Calculations on BaCaZr₂O₆ (P4/mmm) with rigid-ion Morse (force field) yield a bulk elastic modulus of 182 GPa. With DFT-PBE, we obtain for PdSb (F4̄3m) a density of states within about 0.2 eV of the Fermi energy of 0.757 states/eV per atom, an average electron speed at the Fermi level of 7.770 10⁵ m/s and a total-energy difference E − E_P63/mmc of 383.2 meV atom⁻¹. With r²SCAN+rVV10, we obtain for a sheet of CrBr₃ a maximum local spin moment of 3.010 μ_B. With DFT-PBE, we obtain for Na2CuO2 (Immm) a calculated bandgap of 0.0 eV.